With scalar-relativistic r2SCAN, we obtain for the Ne–Sb pair (neutral atoms, isolated) (Φ = V/VC, with VC the bare-nucleus Coulomb repulsion, lowest electronic state found) (remark: not checked against measurements) a screening function (0.2 Å apart) of 0.252, a screening function (0.25 Å apart) of 0.194, a screening function (0.3 Å apart) of 0.154, a screening function (0.35 Å apart) of 0.125, a screening function (0.4 Å apart) of 0.103 and a screening function (0.45 Å apart) of 0.0835.
Calculations on the Fe–Rb pair (neutral atoms, isolated) (Φ = V/VC, with VC the bare-nucleus Coulomb repulsion, lowest electronic state found) with scalar-relativistic r2SCAN (remark: not checked against measurements) yield a screening function (2 Å apart) of 0.000207, a screening function (2.2 Å apart) of 6.18e-05, a screening function (2.4 Å apart) of -3.52e-05 and a screening function (2.6 Å apart) of -0.000102.
Calculations on the H–Ga pair (neutral atoms, isolated) (Φ = V/VC, with VC the bare-nucleus Coulomb repulsion, lowest electronic state found) with scalar-relativistic r2SCAN (remark: not checked against measurements) yield a screening function (0.25 Å apart) of 0.232, a screening function (0.3 Å apart) of 0.179, a screening function (0.35 Å apart) of 0.141, a screening function (0.4 Å apart) of 0.113, a screening function (0.45 Å apart) of 0.0920 and a screening function (0.5 Å apart) of 0.0762.
With scalar-relativistic r2SCAN, we obtain for the H–Cs pair (neutral atoms, isolated) (Φ = V/VC, with VC the bare-nucleus Coulomb repulsion, lowest electronic state found) (remark: not checked against measurements) a screening function (2 Å apart) of -0.00340.
With scalar-relativistic r2SCAN, we obtain for an isolated pair of neutral Zn and Ta atoms (lowest electronic state found, the interaction energy over the bare nuclei's repulsion) (remark: not checked against measurements) a screening function (0.8 Å apart) of 0.0109 and a screening function (0.9 Å apart) of 0.00730.
Calculations on the Mg–Al pair (neutral atoms, isolated) (Φ = V/VC, with VC the bare-nucleus Coulomb repulsion, lowest electronic state found) with scalar-relativistic r2SCAN (remark: not checked against measurements) yield a screening function (0.35 Å apart) of 0.162, a screening function (0.4 Å apart) of 0.134, a screening function (0.45 Å apart) of 0.114, a screening function (0.5 Å apart) of 0.0995, a screening function (0.6 Å apart) of 0.0753 and a screening function (0.7 Å apart) of 0.0516.
Calculations on the Y–Nb pair (neutral atoms, isolated) (Φ = V/VC, with VC the bare-nucleus Coulomb repulsion, lowest electronic state found) with scalar-relativistic r2SCAN (remark: not checked against measurements) yield a screening function (0.8 Å apart) of 0.0171, a screening function (0.9 Å apart) of 0.0121, a screening function (1 Å apart) of 0.00856, a screening function (1.1 Å apart) of 0.00596, a screening function (1.2 Å apart) of 0.00414 and a screening function (1.3 Å apart) of 0.00284.
With scalar-relativistic r2SCAN, we obtain for the K–La pair (neutral atoms, isolated) (Φ = V/VC, with VC the bare-nucleus Coulomb repulsion, lowest electronic state found) (remark: not checked against measurements) a screening function (0.6 Å apart) of 0.0392, a screening function (0.7 Å apart) of 0.0274, a screening function (0.8 Å apart) of 0.0201 and a screening function (0.9 Å apart) of 0.0152.
Calculations on the Li–Mo pair (neutral atoms, isolated) (Φ = V/VC, with VC the bare-nucleus Coulomb repulsion, lowest electronic state found) with scalar-relativistic r2SCAN (remark: not checked against measurements) yield a screening function (0.1 Å apart) of 0.476, a screening function (0.125 Å apart) of 0.411, a screening function (0.15 Å apart) of 0.357, a screening function (0.2 Å apart) of 0.277, a screening function (0.25 Å apart) of 0.225 and a screening function (0.3 Å apart) of 0.186.
With scalar-relativistic r2SCAN, we obtain for the N–I pair (neutral atoms, isolated) (Φ = V/VC, with VC the bare-nucleus Coulomb repulsion, lowest electronic state found) (remark: not checked against measurements) a screening function (0.5 Å apart) of 0.0730, a screening function (0.6 Å apart) of 0.0499, a screening function (0.7 Å apart) of 0.0349, a screening function (0.8 Å apart) of 0.0253, a screening function (0.9 Å apart) of 0.0185 and a screening function (1 Å apart) of 0.0130.
Calculations on the He–Ni pair (neutral atoms, isolated) (Φ = V/VC, with VC the bare-nucleus Coulomb repulsion, lowest electronic state found) with scalar-relativistic r2SCAN (remark: not checked against measurements) yield a screening function (2 Å apart) of 0.000603, a screening function (2.2 Å apart) of 0.000465, a screening function (2.4 Å apart) of 0.000345, a screening function (2.6 Å apart) of 0.000244 and a screening function (2.8 Å apart) of 0.000166.
With scalar-relativistic r2SCAN, we obtain for the He–Se pair (neutral atoms, isolated) (Φ = V/VC, with VC the bare-nucleus Coulomb repulsion, lowest electronic state found) (remark: not checked against measurements) a screening function (0.3 Å apart) of 0.174, a screening function (0.35 Å apart) of 0.142, a screening function (0.4 Å apart) of 0.118, a screening function (0.45 Å apart) of 0.0998, a screening function (0.5 Å apart) of 0.0842 and a screening function (0.6 Å apart) of 0.0587.
With scalar-relativistic r2SCAN, we obtain for the Fe–Mo pair (neutral atoms, isolated) (Φ = V/VC, with VC the bare-nucleus Coulomb repulsion, lowest electronic state found) (remark: not checked against measurements) a screening function (0.6 Å apart) of 0.0373, a screening function (0.7 Å apart) of 0.0235, a screening function (0.8 Å apart) of 0.0148, a screening function (0.9 Å apart) of 0.00952, a screening function (1 Å apart) of 0.00616 and a screening function (1.1 Å apart) of 0.00394.
With scalar-relativistic r2SCAN, we obtain for the Te–Pt pair (neutral atoms, isolated) (Φ = V/VC, with VC the bare-nucleus Coulomb repulsion, lowest electronic state found) (remark: not checked against measurements) a screening function (0.9 Å apart) of 0.00794, a screening function (1 Å apart) of 0.00558 and a screening function (1.1 Å apart) of 0.00393.
Calculations on an isolated pair of neutral Cu and Ga atoms (lowest electronic state found, the interaction energy over the bare nuclei's repulsion) with scalar-relativistic r2SCAN (remark: not checked against measurements) yield a screening function (1.2 Å apart) of 0.00325, a screening function (1.3 Å apart) of 0.00213, a screening function (1.4 Å apart) of 0.00136, a screening function (1.5 Å apart) of 0.000807, a screening function (1.6 Å apart) of 0.000416 and a screening function (1.8 Å apart) of -5.87e-05.
Calculations on the Xe–Tl pair (neutral atoms, isolated) (Φ = V/VC, with VC the bare-nucleus Coulomb repulsion, lowest electronic state found) with scalar-relativistic r2SCAN (remark: not checked against measurements; lacks spin-orbit coupling, which matters here) yield a screening function (2 Å apart) of 0.000305, a screening function (2.2 Å apart) of 0.000174, a screening function (2.4 Å apart) of 9.74e-05, a screening function (2.6 Å apart) of 5.21e-05, a screening function (2.8 Å apart) of 2.57e-05 and a screening function (3 Å apart) of 1.09e-05.
Calculations on an isolated pair of neutral Ca and Lu atoms (lowest electronic state found, the interaction energy over the bare nuclei's repulsion) with scalar-relativistic r2SCAN (remark: not checked against measurements) yield a screening function (1.3 Å apart) of 0.00258, a screening function (1.4 Å apart) of 0.00189, a screening function (1.5 Å apart) of 0.00139, a screening function (1.6 Å apart) of 0.00102, a screening function (1.8 Å apart) of 0.000562 and a screening function (2 Å apart) of 0.000307.
With scalar-relativistic r2SCAN, we obtain for the N–Si pair (neutral atoms, isolated) (Φ = V/VC, with VC the bare-nucleus Coulomb repulsion, lowest electronic state found) (remark: not checked against measurements) a screening function (0.1 Å apart) of 0.530, a screening function (0.125 Å apart) of 0.466, a screening function (0.2 Å apart) of 0.334, a screening function (0.25 Å apart) of 0.273, a screening function (0.3 Å apart) of 0.221 and a screening function (0.35 Å apart) of 0.178.
With scalar-relativistic r2SCAN, we obtain for an isolated pair of neutral Rb and Mo atoms (lowest electronic state found, the interaction energy over the bare nuclei's repulsion) (remark: not checked against measurements) a screening function (0.3 Å apart) of 0.129, a screening function (0.4 Å apart) of 0.0810, a screening function (0.45 Å apart) of 0.0659, a screening function (0.5 Å apart) of 0.0523, a screening function (0.6 Å apart) of 0.0343 and a screening function (0.7 Å apart) of 0.0239.
With scalar-relativistic r2SCAN, we obtain for the Cl–Sb pair (neutral atoms, isolated) (Φ = V/VC, with VC the bare-nucleus Coulomb repulsion, lowest electronic state found) (remark: not checked against measurements) a screening function (0.25 Å apart) of 0.182, a screening function (0.3 Å apart) of 0.146, a screening function (0.35 Å apart) of 0.116, a screening function (0.4 Å apart) of 0.0927, a screening function (0.45 Å apart) of 0.0757 and a screening function (0.5 Å apart) of 0.0629.
Calculations on the Li–Ni pair (neutral atoms, isolated) (Φ = V/VC, with VC the bare-nucleus Coulomb repulsion, lowest electronic state found) with scalar-relativistic r2SCAN (remark: not checked against measurements) yield a screening function (0.7 Å apart) of 0.0340, a screening function (0.8 Å apart) of 0.0222, a screening function (0.9 Å apart) of 0.0144, a screening function (1 Å apart) of 0.00947, a screening function (1.1 Å apart) of 0.00633 and a screening function (1.2 Å apart) of 0.00434.
With scalar-relativistic r2SCAN, we obtain for the Rh–W pair (neutral atoms, isolated) (Φ = V/VC, with VC the bare-nucleus Coulomb repulsion, lowest electronic state found) (remark: not checked against measurements) a screening function (0.4 Å apart) of 0.0628, a screening function (0.45 Å apart) of 0.0490, a screening function (0.5 Å apart) of 0.0383, a screening function (0.6 Å apart) of 0.0246, a screening function (0.7 Å apart) of 0.0164 and a screening function (0.8 Å apart) of 0.0108.
With scalar-relativistic r2SCAN, we obtain for an isolated pair of neutral Sc and Xe atoms (lowest electronic state found, the interaction energy over the bare nuclei's repulsion) (remark: not checked against measurements) a screening function (2 Å apart) of 0.000740, a screening function (2.2 Å apart) of 0.000413, a screening function (2.4 Å apart) of 0.000229, a screening function (2.6 Å apart) of 0.000130, a screening function (2.8 Å apart) of 7.76e-05 and a screening function (3 Å apart) of 4.86e-05.
With scalar-relativistic r2SCAN, we obtain for the Ru–Te pair (neutral atoms, isolated) (Φ = V/VC, with VC the bare-nucleus Coulomb repulsion, lowest electronic state found) (remark: not checked against measurements) a screening function (0.8 Å apart) of 0.0155, a screening function (0.9 Å apart) of 0.0110, a screening function (1 Å apart) of 0.00790, a screening function (1.1 Å apart) of 0.00568, a screening function (1.2 Å apart) of 0.00403 and a screening function (1.3 Å apart) of 0.00283.